Computed values

Compound & System & Functional & Remark & net unpaired spin inside the atomic Voronoi polyhedron [electrons] \\
\hline
Si-I & Nb interstitial (Nbᵢ), charge +1, spin 1, about C3v symmetry, nucleus: Si with 4 Si at 2.34 to 2.46 Å and 1 Nb at 2.81 Å, 2.81 Å from the atom with the most spin, mean of 3 alike & DD-PBE0 on HSE06 geometries & sensitive to the k-mesh & 0.054 \\